First-principles data

According to spin-polarised G₀W₀@HSE06 (with r2SCAN+U's spin-orbit coupling added), CuMgMnGaO4 in I-4, no. 82 (start: HSE06) has a QP band gap E_g (G0W0/HSE06, with SOC) of 1.79 eV, a conduction-band-edge exchange splitting ΔE_ex (G₀W₀/HSE06 + SOC) of 0.00 eV and an energy of the lowest unoccupied d state above the CBM (G0W0 on HSE06, with SOC) of 3.69 eV.
According to HSE06, NaOsWO6 in R3, no. 146 has a volume of 12.1 A^3/atom.
At the r²SCAN level, ordered Ta0.6Nb0.4Ir3 in P4/mmm, no. 123 shows a volume of 14.8 A^3/atom.
At the r2SCAN+rVV10 level, Ga3Br5 in P1 shows a volume of 31.8 A^3/atom.
According to r2SCAN+rVV10, FeAuF6 in R32, no. 155 has a volume of 14.1 A^3/atom.
At the a learned potential, on a structure that the potential relaxed and DFT didn't level, Tl4Ga2Sn2Te7 in I4/mcm shows an equilibrium volume V_0 from ML force field relaxation only (no DFT relaxation) of 31.71 A^3/atom, a MLFF formation energy E_form of the MLFF-optimised structure without DFT re-optimisation of -0.234 eV/atom and a ΔE_MLIP vs. competing phases (MLIP-relaxed, not DFT-relaxed) of 135 meV per atom.
According to r²SCAN, Th2BeSi in Amm2, no. 38 (remark: the magnetic order is undecided) has a maximum local magnetic moment of 0.06 Bohr magnetons, a magnetization of 0.04 T, a modulus of the electron spin polarization P(E_F) of 7 % and a ferromagnetic stabilization energy relative to the lowest competing magnetic order of 2 meV per magnetic atom.
At the r2SCAN+U level, RhV2O5 in P1 (remark: the magnetic order is undecided) shows a maximum local magnetic moment of 1.45 Bohr magnetons, a magnetization of 0.42 T and a ferromagnetic stabilization energy relative to the lowest competing magnetic order of 1.4 meV per magnetic atom.
According to r²SCAN, Y2TiAl in P4/nmm, no. 129 (remark: the magnetic order is undecided) has a net magnetic moment μ of 0.53 μB/atom.
At the r²SCAN level, a (010) slab of GeWO4 in Pnna, no. 52 (remark: may be polar) shows a γ_surf of 1.48 J/m^2.
At the r²SCAN level, Ba2CrRuO6 in P63mc, no. 186 shows a maximum local magnetic moment of 2.40 Bohr magnetons and a magnetization of 0.51 T.
At the r2SCAN+rVV10 level, FeCN4H7S in P-1, no. 2 shows a K_0 of 21 GPa.